DFT results

Task: estimate the r2SCAN result for Al7P4Sb3 (R3m).
Answer: hole mass (harmonic mean over directions) 0.306 m_e

Q: What does PBEsol+SOC give for PuRu2Si2 (Fmmm) (remark: not the ground state)?
A: The density of states within about 0.4 eV of the Fermi level is 1.464 states/eV per atom, the largest spin moment on one atom is 4.373 μB and the largest orbital moment on one atom, in size is 2.680 μB.

Task: estimate the r²SCAN+D3(BJ) result for magnesium hexafluorostannate (MgSnF6) (P312).
Answer: volume 12.3 Å³/atom

Task: estimate the r2SCAN result for TiPdNiAl (P-6m2).
Answer: density of states within about 0.2 eV of the Fermi level 0.681 states/eV per atom

Task: estimate the r2SCAN result for Ta3Co5 (Cmmm) (-2.4% [010] uniaxial strain).
Answer: density of states within about 0.2 eV of the Fermi level 0.855 states/eV per atom, energy relative to the unstrained cell 5.433 meV/atom and uniaxial stress, positive in tension -5.363 GPa

Task: estimate the LDA result for CrPt3 (P63/mmc) (up-down-up-down spin configuration).
Answer: theoretical band gap 0.00 eV

Q: What does MVS give for Sr2Rh2Ni (Immm)?
A: The theoretical band gap is 0.00 eV.

Q: What does r²SCAN+D3(BJ)+SOC give for C8H28F6N2O4V2 (P-1) (0.5 GPa)?
A: The largest spin moment on one atom is 1.035 μB and the largest orbital moment on one atom, in size is 0.012 μB.

Task: estimate the r2SCAN result for KMgBiI6 (P312) (3 GPa).
Answer: theoretical smallest direct gap 3.069 eV

Task: estimate the PBEsol result for La2ZnSb4 (P-4m2).
Answer: theoretical band gap 0.00 eV

Q: What does r2SCAN give for CaCoNi3O8 (R-3m) (remark: without LO-TO splitting)?
A: The highest zone-center phonon is 639 cm-1.

Task: estimate the r2SCAN result for MgLi2SiTe4 (I-42m).
Answer: volume 30.3 Å³/atom